near-interface H interstitial in SiO2/Si(111), 3.4 Å into the amorphous SiO2 from interface 1, bonded to 1 O at charge +1, bonded to 1 Si at charge -1 | HISS (remark: one site in one model; shallow levels aren't counted) | single stable charge state over the full range of EF in the Si gap: 1 e